Calculated properties

When Re3TcGa2Al2Si4 (P4mm, No. 99) is calculated with HSE06 hybrid DFT, the calculated bandgap energy is 0.8 eV.
When Sr2Cu2MgTiS6 (P21/c, No. 14) is calculated with r2SCAN+rVV10, the ΔEf is -1.6 eV per atom.
When NiAl2O4 (Imma) is calculated with r2SCAN meta-GGA, the calculated bandgap energy is 3.0 eV. When NiAl2O4 (spinel, Fd-3m) is measured, the optical gap is 3.34 eV (ceramic, 298 K, UV-Vis absorption).
When the (11-20) surface of Hf3TaWSi3N (P6322, No. 182) is calculated with r2SCAN meta-GGA, the surface formation energy is 2.3 J/m^2.
When the (001) surface of Ba4SrAs4 (Cmce, No. 64) is calculated with r2SCAN meta-GGA, the surface formation energy is 0.5 J/m^2.
When Mg11As4Se5 (I-4m2) (gap: HSE06, wavelength: 589, thickness: 500) is calculated with r2SCAN with independent particles and HSE06's gap, at long wavelengths, the n(0) (IPA) is 2.38 and the long-wavelength birefringence in the independent-particle approximation is 0.021.
When SiC (Pbca, No. 61) is calculated with r2SCAN meta-GGA, the m*_DOS,e is 0.64 mₑ, the DOS effective mass md* for holes is 1.07 mₑ, the smallest vertical gap to the next band up among states near the conduction band edge is 0.00 eV, the electron effective mass in the lightest direction is 0.30 mₑ, the electron effective mass in the heaviest direction is 0.49 mₑ and the energy separation between the CBM and the opposite-spin conduction band edge is 0.00 eV. Measurements on SiC (alpha, wurtzite, P63mc) find an electron mass of 0.6 m_e (300 K).
We ran r2SCAN meta-GGA on KTiW3Si8N16 (P-6m2, No. 187) and found that its density ρ is 5.14 g/cm^3, its E_compound − E_competing phases is 15 meV atom⁻¹, its energy of cohesion is 6.10 eV per atom and its electronic density of states at the Fermi level N(EF) is 0.14 per eV per atom.
When a vacancy on the O sublattice in Li2ScO2F (Pmmn, No. 59) is calculated with r2SCAN, against HSE06's band edges, the deepest defect transition level, from the nearer of the VBM and CBM is 2.98 eV.
We ran r2SCAN, against HSE06's band edges on As on the Se site in BaPd(SeO3)2 (C2/c, No. 15) and found that its donor transition level below the conduction band minimum is 2.71 eV, its deepest defect transition level, from the nearer of the VBM and CBM is 1.49 eV, its energy of the defect's acceptor level (E_VBM = 0) is 1.49 eV, its defect capture barrier Eb (classical) is 0.43 eV and its E_peak of the acceptor emission is 1.15 eV.
When BiPaO4 (I41/amd, No. 141) is calculated with r2SCAN meta-GGA, the volume is 14 Å³/atom.
When the (001) surface of V2W2IrPt3 (I-4m2, No. 119) is calculated with r2SCAN meta-GGA, the surface formation energy is 2.8 J/m^2.
When CoHf4(AsO4)6 (R-3, No. 148) (element: Co) is calculated with PBEsol+U+V, the mean linear-response U is 7.85 eV, the mean linear-response V (metal–ligand) is 1.05 eV and the d character of the VBM (PBEsol+U+V) is 0.00 %.
We ran r2SCANh on OsW4Te11O48 (P-1) and found that its ΔEf is -1.2 eV per atom.
We ran r2SCANh on Ti4Sn11MoO32 (Fmmm, No. 69) (remark: the magnetic order is undecided) and found that its max. atomic moment is 1.06 Bohr magnetons and its net magnetization is 0.04 T.
When CsSbSe2 (P-1) is calculated with an optimally tuned hybrid (PBE-based), the tuned SR EXX fraction is 31.3 % and the Wannier function spread (tuning orbital) is 2.92 Å².
When Zr9Ga2C6 (C2/m) is calculated with r2SCAN meta-GGA, the density ρ is 6.27 g/cm^3, the E_compound − E_competing phases is 77 meV atom⁻¹, the energy of cohesion is 6.88 eV per atom and the electronic density of states at the Fermi level N(EF) is 0.31 per eV per atom.
We ran r2SCAN meta-GGA on Li17Zr9N17 (R3m, No. 160) and found that its volume is 11 Å³/atom.
We ran r2SCAN meta-GGA on Pt8CuAg13Au2 (Cm, No. 8) and found that its G is 42 GPa and its Young's modulus E is 116 GPa.
We ran r2SCAN+rVV10 on KSr3N8 (P4/nmm, No. 129) and found that its ΔEf is -0.6 eV per atom.
When wurtzite BeTe is calculated with r2SCANh, the calculated bandgap energy is 3.0 eV. In experiments on BeTe (F-43m), the band gap is 2.8 eV.
We ran r2SCAN meta-GGA on the (11-26) surface of Zn3(BO3)2 (R-3c, No. 167) and found that its surface formation energy is 0.4 J/m^2.
When CsGaPo2 (I4/mcm, No. 140) is calculated with r2SCAN meta-GGA, the magnetic moment per atom is 0.0 μB/atom.
We ran r2SCAN meta-GGA on ZrNbGa2Al2 (C2/m, No. 12) and found that its density ρ is 6.16 g/cm^3, its energy of cohesion is 4.65 eV per atom and its electronic density of states at the Fermi level N(EF) is 0.312 per eV per atom.